DFT results

MACE-MPA-0 (machine-learned potential) gives S2Sc3Te2 (C2/m) a bulk modulus B_0 of 40 GPa.